Computed values

| Compound | System | Theory | Remark | Result |
|---|---|---|---|---|
| H transfer to the surface (SiH4* → SiH3* + H*) on the Si-terminated NbSi2(10-12) slab with a preadsorbed Nb layer of 16.9 atoms nm⁻² | A = 1.53 nm² | harmonic transition-state theory on optB88-vdW//rev-vdW-DF2 | the same calculation in rev-vdW-DF2 missed its lab check on clean surfaces' barriers; the surface itself rearranges; the layer rearranges into a lower form than its reference; an adsorbed state may be short-lived; counts from the reactant's rearranged layer; the layer is metastable | log₁₀(k_−1/s⁻¹), reverse step, per site with θ = 1 for each reacting adsorbate, T = 300 °C 7.0 |
| decomposition of surface-bound CH3CH2OH to surface-bound CH3CHOH and H on Ru(0001) with 11.8 coadsorbed F atoms per nm² | A = 1.02 nm² | harmonic transition-state theory on r²SCAN+rVV10//rev-vdW-DF2 | the same calculation in rev-vdW-DF2 missed its lab check on clean surfaces' barriers; includes a transfer of charge that depends on the cell, and is probably overstated | log₁₀(k_−1/s⁻¹), reverse step, per site with θ = 1 for each reacting adsorbate, T = 300 °C 2.6 |
| Si3H8* → SiH3SiHSiH3* + H* on a CoSi(100) slab (Co/Si-terminated) with a preadsorbed Cp coverage of 1.9 nm⁻² | A = 1.56 nm² | harmonic transition-state theory on rev-vdW-DF2 | this method missed its lab check on clean surfaces' barriers | log₁₀(k_−1/s⁻¹), reverse step, per site with θ = 1 for each reacting adsorbate, T = 300 °C 5.9; log10 γ (reaction probability per gas-phase collision with the surface, no blocking by the layer, 300 °C) 0.0 |
| reaction Pt(MeCp)(CH3)3* + H* → Pt(MeCp)(CH3)2* + CH4* on Pt(111) | - | harmonic transition-state theory on optB88-vdW//rev-vdW-DF2 | the same calculation in rev-vdW-DF2 missed its lab check on barriers; an adsorbate's ring lies on the surface, and has nearly left its metal | log₁₀(k_−1/s⁻¹), reverse step, per site with θ = 1 for each reacting adsorbate, T = 300 °C -14.2 |
| reaction RhCp(CO)2* → Rh(CO)2* + (Cp)* on Rh(100) | - | harmonic transition-state theory on r²SCAN+rVV10//rev-vdW-DF2 | the same calculation in rev-vdW-DF2 missed its lab check on barriers | log₁₀(k_−1/s⁻¹), reverse step, per site with θ = 1 for each reacting adsorbate, T = 300 °C 2.6; log10 γ at 300 °C, γ = reaction probability per gas-surface collision 0.0 |
| surface reaction SiH3Cl_ad → SiH2Cl_ad + H_ad on Si-terminated MoSi2(112) (tetragonal phase) in the presence of 5.6 coadsorbed I per nm² | A = 1.24 nm² | harmonic transition-state theory on RPBE//rev-vdW-DF2 | the surface itself rearranges; the layer rearranges into a higher form than its reference, and a lower one may exist; an adsorbed state may be short-lived; the search may have missed a lower arrangement of the layer | log₁₀(k_−1/s⁻¹), reverse step, per site with θ = 1 for each reacting adsorbate, T = 300 °C 4.0 |
| Hf(NH3)Br2* → Hf(NH3)Br* + Br* on Hf/N-terminated HfN(100) | - | harmonic transition-state theory on RPBE//rev-vdW-DF2 | a lower minimum than the products' lies just after the saddle | log₁₀(k_−1/s⁻¹), reverse step, per site with θ = 1 for each reacting adsorbate, T = 300 °C 9.9 |
| the reaction NH* + O* → OH* + N* on Al/Cu-terminated θ-CuAl2(101) | - | harmonic transition-state theory on optB88-vdW//rev-vdW-DF2 | the same calculation in rev-vdW-DF2 missed its lab check on barriers; the surface itself rearranges; a lower minimum than the products' lies just after the saddle | log₁₀(k_−1/s⁻¹), reverse step, per site with θ = 1 for each reacting adsorbate, T = 300 °C 6.9 |
| Ir(CO)* dissociation to Ir* + CO* on the Al/Ir-terminated (110) surface of IrAl with a precoverage of 6.8 Al(CH3) per nm² | A = 1.02 nm² | harmonic transition-state theory on r²SCAN+rVV10//rev-vdW-DF2 | the same calculation in rev-vdW-DF2 missed its lab check on clean surfaces' barriers; the layer rearranges into a higher form than its reference, and a lower one may exist; the barrier may be too high, as the path starts above the reactants' lowest state | log₁₀(k_−1/s⁻¹), reverse step, per site with θ = 1 for each reacting adsorbate, T = 300 °C 5.6 |
| formation of 2 H* from surface-bound H2 on the (321) facet of Mo with (CH3)3CN already adsorbed at an areal density of 3.0 nm⁻² | A = 1.67 nm² | harmonic transition-state theory on rev-vdW-DF2 | this method missed its lab check on clean surfaces' barriers; the layer has a lower arrangement that the search missed; the layer rearranges into a higher form than its reference, and a lower one may exist; the search may have missed a lower arrangement of the layer | log₁₀(k_−1/s⁻¹), reverse step, per site with θ = 1 for each reacting adsorbate, T = 300 °C 0.2; log10 γ (reaction probability per gas-phase collision with the surface, no blocking by the layer, 300 °C) -0.5 |
| reaction SiH3Cl* → SiH2Cl* + H* on Ni/Si-terminated NiSi(111) precovered with 1.9 (EtCp) per nm² | A = 1.54 nm² | harmonic transition-state theory on RPBE//rev-vdW-DF2 | no saddle, as the path falls straight to the products | log₁₀(k_−1/s⁻¹), reverse step, per site with θ = 1 for each reacting adsorbate, T = 300 °C 0.4; log10 γ (reaction probability per gas-phase collision with the surface, no blocking by the layer, 300 °C) -6.6 |
| H transfer to the surface (SiHI2* → SiI2* + H*) on the Si-terminated Mo3Si(110) slab with a preadsorbed O layer of 5.9 atoms nm⁻² | A = 1.35 nm² | harmonic transition-state theory on optB88-vdW//rev-vdW-DF2 | the same calculation in rev-vdW-DF2 missed its lab check on clean surfaces' barriers; the layer rearranges into a higher form than its reference, and a lower one may exist; an adsorbed state may be short-lived | log₁₀(k_−1/s⁻¹), reverse step, per site with θ = 1 for each reacting adsorbate, T = 300 °C 9.0 |
| reaction HCl* → Cl* + H* on Ru/Si-terminated CsCl-type RuSi(110) precovered with 6.2 P per nm² | A = 0.97 nm² | harmonic transition-state theory on rev-vdW-DF2 | this method missed its lab check on clean surfaces' barriers; the surface itself rearranges | log₁₀(k_−1/s⁻¹), reverse step, per site with θ = 1 for each reacting adsorbate, T = 300 °C 6.7 |
| reaction Si2H6* → 2 SiH3* on Si-terminated IrSi(011) (axes b < a < c) precovered with 5.1 F per nm² | A = 1.57 nm² | harmonic transition-state theory on optB88-vdW//rev-vdW-DF2 | the same calculation in rev-vdW-DF2 missed its lab check on clean surfaces' barriers; only an estimate, as no saddle converged; further bonds break past the saddle | log₁₀(k_−1/s⁻¹), reverse step, per site with θ = 1 for each reacting adsorbate, T = 300 °C -11.5 |
| reaction Ni(tmeda)(CH3)Cl* → Ni(tmeda)Cl* + CH3* on Al-terminated Ni2Al3(10-11) | tmeda: tetramethylethylenediamine | harmonic transition-state theory on RPBE//rev-vdW-DF2 | - | log₁₀(k_−1/s⁻¹), reverse step, per site with θ = 1 for each reacting adsorbate, T = 300 °C 1.1 |
| dissociation of adsorbed SiI2N(C(CH3)(NCH(CH3)2))(CH(CH3)2) into adsorbed iPr-amd and adsorbed SiI2 on Co/Si-terminated CoSi2(110) | iPr-amd: N,N'-diisopropylacetamidinate | harmonic transition-state theory on optB88-vdW//rev-vdW-DF2 | the same calculation in rev-vdW-DF2 missed its lab check on barriers; an adsorbate has partly split; further bonds break past the saddle | log₁₀(k_−1/s⁻¹), reverse step, per site with θ = 1 for each reacting adsorbate, T = 300 °C 2.3 |
| the reaction Ni(tmeda)Cl2* + AlH(CH3)2* → Ni(tmeda)Cl* + AlH(CH3)2Cl* on Al-terminated NiAl(100) | tmeda: tetramethylethylenediamine | harmonic transition-state theory on r²SCAN+rVV10//rev-vdW-DF2 | the same calculation in rev-vdW-DF2 missed its lab check on barriers; a bond is so stretched that an adsorbate may be little more than its pieces; the barrier may be far too high, as the path may not begin at the reactant's lowest pose; only an estimate, as no saddle converged | log₁₀(k_−1/s⁻¹), reverse step, per site with θ = 1 for each reacting adsorbate, T = 300 °C 9.5 |
| H2O2(ads) → OOH(ads) + H(ads) on Ir(111) at a CO precoverage of 7.8 nm⁻² | A = 1.03 nm² | harmonic transition-state theory on rev-vdW-DF2 | this method missed its lab check on clean surfaces' barriers; the layer rearranges into a higher form than its reference, and a lower one may exist; an adsorbed state may be short-lived | log₁₀(k_−1/s⁻¹), reverse step, per site with θ = 1 for each reacting adsorbate, T = 300 °C 9.9 |
| reaction Al(CH3CH(CH2)CH3)3* + ZrI4* → Al(CH3CH(CH2)CH3)3I* + ZrI3* on Al-terminated D023-ZrAl3(110) | - | harmonic transition-state theory on rev-vdW-DF2 | this method missed its lab check on barriers; an adsorbate has partly split; only an estimate, as no saddle converged; a reactant or product has no intact minimum | log₁₀(k_−1/s⁻¹), reverse step, per site with θ = 1 for each reacting adsorbate, T = 300 °C 5.9 |
| reaction Cu(hfac)(cod)* + O* → Cu(cod)* + CF3C(O)2CHC(CF3)O* on Cu(111) | cod: 1,5-cyclooctadiene, hfac: hexafluoroacetylacetonate | harmonic transition-state theory on optB88-vdW//rev-vdW-DF2 | the same calculation in rev-vdW-DF2 missed its lab check on barriers; the saddle is only one stage's, and another may be higher; DFT didn't follow the whole path | log₁₀(k_−1/s⁻¹), reverse step, per site with θ = 1 for each reacting adsorbate, T = 300 °C 13.1 |
| the reaction cyclo[C(CH3)(SiI2)CHCHCHCH]* → cyclo[C(CH3)(SiI)CHCHCHCH]* + I* on Sc/Si-terminated ScSi(010) (axes c < a < b) | - | harmonic transition-state theory on r²SCAN+rVV10//rev-vdW-DF2 | the same calculation in rev-vdW-DF2 missed its lab check on barriers; further bonds break past the saddle | log₁₀(k_−1/s⁻¹), reverse step, per site with θ = 1 for each reacting adsorbate, T = 300 °C 3.8 |
| CH2CH* → CH2C* + H* on Si/Ti-terminated Ti5Si3(0001) | - | harmonic transition-state theory on optB88-vdW//rev-vdW-DF2 | the same calculation in rev-vdW-DF2 missed its lab check on barriers; the program warned about an electronic state; an adsorbed atom has sunk below the surface | log₁₀(k_−1/s⁻¹), reverse step, per site with θ = 1 for each reacting adsorbate, T = 300 °C -1.5 |
| dissociation of SiF4* into SiF3* and F* on the Si-terminated (112) surface of tetragonal WSi2 precovered with 14.5 Si/nm² | A = 1.24 nm² | harmonic transition-state theory on rev-vdW-DF2 | this method missed its lab check on clean surfaces' barriers; the surface itself rearranges; an adsorbed state may be short-lived; the barrier may be far too high, as the path may not begin at the reactant's lowest pose; the search may have missed a lower arrangement of the layer; DFT didn't follow the whole path | log₁₀(k_−1/s⁻¹), reverse step, per site with θ = 1 for each reacting adsorbate, T = 300 °C -2.8 |
| Cl transfer to the surface (SiH3Cl* → SiH3* + Cl*) on the Si-terminated TaSi2(10-12) slab with a preadsorbed Br layer of 7.9 atoms nm⁻² | A = 1.53 nm² | harmonic transition-state theory on optB88-vdW//rev-vdW-DF2 | the same calculation in rev-vdW-DF2 missed its lab check on clean surfaces' barriers; the surface itself rearranges; the layer rearranges into a lower form than its reference; an adsorbed state may be short-lived; the layer has a lower arrangement that the search missed; the layer rearranges into a higher form than its reference, and a lower one may exist; may include a further rebuilding of the surface | log₁₀(k_−1/s⁻¹), reverse step, per site with θ = 1 for each reacting adsorbate, T = 300 °C 4.4 |
| reaction Al(CH3)3Cl* + TiCl3* → Al(CH3)2Cl* + Ti(CH3)Cl3* on the Al-terminated Al3Ti(110) surface | - | harmonic transition-state theory on optB88-vdW//rev-vdW-DF2 | the same calculation in rev-vdW-DF2 missed its lab check on barriers; an adsorbate has partly split; the path's real top is probably higher; only an estimate, as no saddle converged | log₁₀(k_−1/s⁻¹), reverse step, per site with θ = 1 for each reacting adsorbate, T = 300 °C 8.9 |
| RuH(PF3)(ads) → RuH(ads) + PF3(ads) on mixed-terminated (Al/Ru) RuAl(110) | - | harmonic transition-state theory on optB88-vdW//rev-vdW-DF2 | the same calculation in rev-vdW-DF2 missed its lab check on barriers; the saddle has no imaginary mode on a rigid slab | log₁₀(k_−1/s⁻¹), reverse step, per site with θ = 1 for each reacting adsorbate, T = 300 °C 12.0 |
| the reaction Co(tmeda)(CH3)Cl* + H* → Co(tmeda)Cl* + CH4* on Co(0001) | tmeda: tetramethylethylenediamine | harmonic transition-state theory on RPBE//rev-vdW-DF2 | a pose with a barely broken bond is lower; the barrier may be far too high, as the path may not begin at the reactant's lowest pose; only an estimate, as no saddle converged; further bonds break past the saddle | log₁₀(k_−1/s⁻¹), reverse step, per site with θ = 1 for each reacting adsorbate, T = 300 °C -12.6 |
| reaction Si3H8* → SiH3SiH2* + SiH3* on Ni-terminated δ-Ni2Si(100) (axes b < a < c) precovered with 5.7 Cl per nm² | A = 1.05 nm² | harmonic transition-state theory on RPBE//rev-vdW-DF2 | the layer rearranges into a higher form than its reference, and a lower one may exist; an adsorbate has partly split; only an estimate, as no saddle converged | log₁₀(k_−1/s⁻¹), reverse step, per site with θ = 1 for each reacting adsorbate, T = 300 °C -1.9 |
| SiH4* → SiH3* + H* on the Si-terminated NiSi2(111) surface with 5.2 CH2CHCH2/nm² preadsorbed | A = 1.15 nm² | harmonic transition-state theory on RPBE//rev-vdW-DF2 | the surface itself rearranges; the layer has a lower arrangement that the search missed; the search may have missed a lower arrangement of the layer | log₁₀(k_−1/s⁻¹), reverse step, per site with θ = 1 for each reacting adsorbate, T = 300 °C -2.7 |
| CH3CHCH2* → CH2CHCH2* + H* on N/Ti-terminated TiN(100) | - | harmonic transition-state theory on RPBE//rev-vdW-DF2 | - | log₁₀(k_−1/s⁻¹), reverse step, per site with θ = 1 for each reacting adsorbate, T = 300 °C 5.8; log10 γ at 300 °C, γ = reaction probability per gas-surface collision -17.2 |
| reaction Ni(EtCp)* + O* → Ni(cyclo[C(CHCH3)CHCHCHCH])* + OH* on Ni(111) | - | harmonic transition-state theory on RPBE//rev-vdW-DF2 | an adsorbate's ring lies on the surface, and has nearly left its metal; the barrier may be too low, as DFT didn't follow the whole path | log₁₀(k_−1/s⁻¹), reverse step, per site with θ = 1 for each reacting adsorbate, T = 300 °C 13.1 |
| the reaction SiCl4* → SiCl3* + Cl* on Si-terminated PtSi(011) (axes b < a < c) precovered with 10.1 Pt per nm² | 1.58 nm² cell | harmonic transition-state theory on rev-vdW-DF2 | this method missed its lab check on clean surfaces' barriers; the surface itself rearranges; an adsorbed state may be short-lived | log₁₀(k_−1/s⁻¹), reverse step, per site with θ = 1 for each reacting adsorbate, T = 300 °C -5.3 |